First-principles data

When Eu4MgSe2Te3 (space group R3m) is calculated with PBEsol+U, the magnetic moment is 2.80 μB/atom.

We ran DFT-PBEsol on SiGe4C (space group P3m1) (at 6 GPa) (remark: without LO-TO splitting) and found that its highest-frequency Γ mode without LO–TO splitting is 664 cm-1.

When AgAsSr2 (space group R-3m) (at the lattice parameters of Sr2AgP) is calculated with B1WC, the calculated energy band gap is 0.91 eV.

When AlAsGa3Sb3 (space group Pm) is calculated with SevenNet-l3i5 (machine-learned potential), the volume is 28.3 Å³ per atom.

We ran MACE-MPA-0 (machine-learned potential) on GaIn2N4Sc (space group Cm) (+2% (100) biaxial strain, out-of-plane dimension fixed) and found that its strain-induced change in total energy is 11.45 meV atom⁻¹ and its average in-plane normal stress (+ tensile, − compressive) is 7.333 GPa.

When Ge3Si (space group R-3m) is calculated with HISS+SOC, the calculated energy band gap is 1.12 eV.

When LuYZr (space group P3m1) is calculated with SevenNet-l3i5 (machine-learned potential), the elastic stiffness coefficient c44 is 16.30 GPa, the polycrystalline Poisson's ratio ν (Hill average) is 0.371, the longitudinal sound velocity v_l (polycrystalline) is 3.633 km/s, the polycrystalline shear wave velocity is 1.647 km/s and the Debye temperature from elastic constants is 182.3 K.

When kotulskite (palladium monotelluride) (+2.4% (10-10) biaxial strain, out-of-plane dimension fixed) is calculated with DFT-PBEsol, the mean density of states in a window of roughly ±0.2 eV centred on E_F is 0.528 states/eV per atom, the mean Fermi speed is 5.681 10⁵ m/s, the Drude ħω_p (rms average over x, y and z) is 5.764 eV, the direction-averaged ρλ is 10.62 10⁻¹⁶ Ω m², the strain-induced change in total energy is 17.35 meV atom⁻¹ and the average in-plane normal stress (+ tensile, − compressive) is 5.171 GPa.

When CsSSbTe (space group R3m) is calculated with r²SCAN+SOC, the volume is 34.4 Å³ per atom.

We ran DFT (LDA) on Au2BaCu3 (space group P6/mmm) and found that its mean density of states in a window of roughly ±0.2 eV centred on E_F is 0.392 states/eV per atom.

When NiPd2In3 (space group P-3m1) (on the lattice of Pd2PtIn3) is calculated with HSE12s (remark: without LO-TO splitting), the highest-frequency Γ mode without LO–TO splitting is 153 cm-1.

When BGa3N2P2 (space group P-4m2) is calculated with DFT (LDA), the calculated energy band gap is 0.30 eV.

We ran DFT-PBEsol on LaAgAlSi2 (space group I4mm) and found that its volume is 19.5 Å³ per atom.

We ran DFT-PBEsol on TiTaCu2 (space group P2/m) and found that its mean density of states in a window of roughly ±0.2 eV centred on E_F is 0.754 states/eV per atom, its mean Fermi speed is 3.979 10⁵ m/s, its Hill-averaged shear modulus G_H is 35.52 GPa, its VRH Young's modulus is 98.82 GPa, its polycrystalline Poisson's ratio ν (Hill average) is 0.391 and its longitudinal sound velocity v_l (polycrystalline) is 4.394 km/s.

We ran DFT-PBEsol on Ni2B (dinickel boride) (space group C2/m) and found that its lowest zone-center optical phonon frequency (negative if imaginary) is 191.1 cm-1, its electron-phonon coupling constant λ is 0.176 and its conduction-electron mean free path at 300 K is 12.04 nm.

When LaS2Sc (space group R-3m) is calculated with DFT-HSE06 (remark: without LO-TO splitting), the highest-frequency Γ mode without LO–TO splitting is 297 cm-1.

We ran AM05 on Ta2NbRu (space group P4/mmm) and found that its mean density of states in a window of roughly ±0.4 eV centred on E_F is 0.571 states/eV per atom.

When luzonite-type As4Ga3In is calculated with SG4, the calculated min. direct gap is 0.155 eV. In experiments on In0.25Ga0.75As (alloy, F-43m), the band gap is 1.18 eV (film, strained on GaAs, optical measurement).

We ran DFT-HSE06 on AlB2-type scandium diboride and found that its mean density of states in a window of roughly ±0.4 eV centred on E_F is 0.221 states/eV per atom.

We ran DFT-r2SCAN on CoCr2O6Sn (space group R3) (remark: doubtful) and found that its effective mass of electrons is 9.33 m0.

When WV2TaC4 (space group Pmm2) is calculated with DFT-PBEsol, the bulk modulus B is 339 GPa.

We ran DFT-r2SCAN on Mo6IrPt (space group P4/mmm) and found that its resistivity ρ at 300 K is 21.1 μΩ·cm.

When Ag2CuKO2 (space group I4/mmm) is calculated with SevenNet-l3i5 (machine-learned potential) (remark: doubtful: the cell is unstable against strain in DFT), the elastic stiffness coefficient c11 is 77.19 GPa, the elastic stiffness coefficient c12 is 69.72 GPa, the elastic stiffness coefficient c13 is 37.44 GPa, the elastic stiffness coefficient c33 is 74.37 GPa and the elastic stiffness coefficient c44 is -12.08 GPa.

When AgGaTiZn (space group P4mm) is calculated with PET-OMAD-S (machine-learned potential), the volume is 15.3 Å³ per atom.

When Hf3Si2 (space group P4/mbm) (-3% biaxial strain in the (110) plane) is calculated with HSE03, the mean density of states in a window of roughly ±0.2 eV centred on E_F is 0.565 states/eV per atom, the strain-induced change in total energy is 30.95 meV atom⁻¹ and the average in-plane normal stress (+ tensile, − compressive) is -9.327 GPa.

We ran DFT-HSE06 on BaMgSeS (space group Pmm2) and found that its E_f is -1.86 eV atom⁻¹.

We ran PET-OMAD-S (machine-learned potential) on TiRh2 (space group Cmmm) (+0.5% biaxial strain in the (001) plane) (remark: without LO-TO splitting) and found that its highest-frequency Γ mode without LO–TO splitting is 276 cm-1.

We ran PET-OMat-S (machine-learned potential) on FeMoTi (space group Imma) and found that its bulk modulus B is 182 GPa.

We ran DFT (LDA) on tetragonal silicon disulfide ((110) biaxial strain, ε = +0.8%) and found that its strain-induced change in total energy is 0.572 meV atom⁻¹ and its average in-plane normal stress (+ tensile, − compressive) is 0.545 GPa.

We ran rVV10 on NbS4Sn (space group P2/m) (remark: doubtful: the cell and its end members may not have kept one structure) and found that its ΔE_mix vs. P-3m1 SnS2 and P-3m1 NbS2 is 45.14 meV atom⁻¹.

We ran r²SCAN+D3(BJ)-ATM on BeMgTe4Zn2 (space group P-42m) and found that its m_h* (harmonic average over directions) is 0.434 m0, its highest Γ-point phonon frequency of the simulation cell is 411.0 cm-1 and its ΔE_mix vs. P-43m BeZn3Te4 and P-43m BeMg3Te4 is 13.79 meV atom⁻¹.

We ran DFT-r2SCAN on HfK2Se4Sn (space group P2/m) and found that its lattice parameter a is 7.378 Å, its b is 4.082 Å, its c-axis lattice parameter is 7.821 Å, its density is 5.086 g/cm³, its avg. NN distance r_NN is 2.879 Å and its cell angle beta (conventional cell) is 106.6 deg.